Simulation summary

TiN(111), with a full layer of O in the places of the next N, one impact of a neutral 25 eV Ar atom, incident along the normal, on a line that passes 0.46 Å from O 0.9 Å above the top and 1.34 Å from Ti at the top, slab at 0 K by r2SCAN molecular dynamics (remark: not checked against measurements; one trajectory, not a mean) => final kinetic energy of the scattered Ar atom 2.86 eV, energy ratio E1/E0 of the scattered Ar projectile 11.4 %, exit angle of the scattered Ar from the surface normal 6 degrees, deflection angle of the reflected Ar from its incoming direction 174 degrees